HSE06 on r2SCAN+rVV10 geometries gives antipolar orthorhombic Pbca ZrO₂ with a thulium cation fraction of 18.8% and a compensating oxygen-vacancy concentration of 4.69% of O sites (stress-free, one quasi-random Zr26Tm6O61 cell) (remark: not checked against measurements; the polar phase is strongly distorted; a more distorted form of the stress-free antipolar phase is lower; 4f levels left out) a highest occupied electronic level measured from that of the polar Pca2_1 structure, with energies lined up at the anions of -0.06 eV and a conduction band minimum relative to that of the polar Pca21 phase (aligned at the anions) of 0.02 eV.